Computed values

r2SCAN gives Al₄AuPd₃La₂ (P4̄m2, No. 115) a mean La Bader volume of 22.2 Å^3, a mean Pd Bader volume of 29.0 Å^3, a mean Au Bader volume of 28.4 Å^3 and a mean Al Bader volume of 10.2 Å^3. r2SCAN predicts that ScAsO₄ (Cmcm, No. 63) has a shear modulus G of 52.4 GPa, an elastic modulus (E) of 131 GPa, a Poisson's coefficient ν of 0.25, a theoretical density of 3.99 g/cm^3, a bulk modulus B of 79.7 GPa and a universal anisotropy index (5G_V/GR + KV/KR − 6) of 0.92. r2SCAN gives ordered Ge₀.₂₅Si₀.₇₅O₂ (P3₂21, No. 154) an occupation n_2p per O atom of 5.2 and an occupied O 2p band centre relative to the VBM of -2.46 eV. r2SCAN predicts that Au₂Co₃La₈ (C2/m, No. 12) has a calculated SOC-corrected band gap of 0.00 eV. r2SCAN predicts that CsReH₅P₃O₁₂ (P1̄, No. 2) has an elastic constant C11 of 42.1 GPa, an elastic constant C12 of 13.6 GPa, an elastic constant C13 of 13.7 GPa, an elastic constant C22 of 41.5 GPa, an elastic constant C23 of 17.9 GPa and an elastic constant C33 of 40.4 GPa. r2SCAN predicts that Lu6Cu23 (Fm-3m) has a 5d-projected local density of states at the Fermi level per eV per lutetium atom of 1.07, a 4f-projected local density of states at the Fermi level per eV per lutetium atom of 0.002 and a 3d-projected local density of states at the Fermi level per eV per copper atom of 0.11. r2SCAN predicts that PbLi₂NaF₈ (P2/m, No. 10) has a hole effective mass at 3 degrees from the crystallographic a direction of 2.2 m₀, a mh* (3° from c*) of 14 m₀ and a mh* (∥ b) of 24 m₀. r²SCAN+rVV10 gives SnRb₂Sb₂Se₆ (P3̄, No. 147) a ΔEf of -0.72 eV/atom. r2SCAN gives Pd₅Ta (C2/m, No. 12) a ΔEf of -0.33 eV/atom. r²SCAN+rVV10 predicts that Pb₃Rb₂Br₈ (C2/m, No. 12) has a NN Pb–Br separation of 2.95 Å and a NN Rb–Br separation of 3.37 Å. r2SCAN gives GaAu₅Y₆ (Immm, No. 71) an ε″ (interband, 0.5 eV) of 72, an ε″ (interband, 0.75 eV) of 45, an ε″ (interband, 1 eV) of 23, an ε″ (interband, 1.25 eV) of 13, an ε″ (interband, 1.5 eV) of 11 and an ε″ (interband, 2 eV) of 9.8. r²SCAN shifted to the HSE06 gap predicts that HfNa₂Si₄O₁₁ (C2/c, No. 15) has an energy at which direct absorption first reaches 1 per micrometre of 7.46 eV, a calculated absorption threshold measured from the band-gap energy of 1.01 eV, an energy at which direct absorption first reaches 10 per micrometre of 7.84 eV, a coefficient of direct absorption for 589 nm light of 0.00 per μm and an ideal PCE at 0.5 μm absorber thickness (direct transitions only) of 0.0 %.